First-principles data

crystal  system  theory  remark  result
(101) face of alpha-cristobalite SiO2 carrying 4.9 hydroxyls per square nanometre as single silanols  C atom (in C5H12CuNO; bonded to 2 H, N and C) of the adsorbed product of the step O-H* + Cu(dmap)2 → O-Cu(dmap)* + Hdmap (dmap = 1-dimethylamino-2-propoxo), surface coverage 0.61 nm⁻²  r2SCAN ΔSCF on r2SCAN+rVV10 geometries  not checked against measurements; the product may have lower forms  C 1s core-level shift with respect to C bound to 4 H atoms in gaseous CH4 1.12 eV; initial-state component of the C 1s binding energy shift with respect to C coordinated by 4 H atoms in gaseous CH4 2.76 eV; final-state relaxation contribution to the C 1s chemical shift from carbon bonded to 4 hydrogen atoms in the free CH4 molecule -1.64 eV
(001)-oriented monoclinic HfO2 after surface hydroxylation (7.6 × 10¹⁴ OH/cm² in bridging sites)  C atom (bonded to H, N and C; one of 2 alike) of intact adsorbed pyridine, surface coverage 0.95 nm⁻²  r2SCAN ΔSCF on r2SCAN+rVV10 geometries  not checked against measurements  C 1s core-level shift relative to the C bonded to H, N and C in gas-phase pyridine -0.25 eV; initial-state part of the C 1s shift (relative to C bonded to H, N and C in gaseous pyridine) 1.00 eV; final-state (screening) part of the C 1s shift (relative to C bonded to H, N and C in gaseous pyridine) -1.25 eV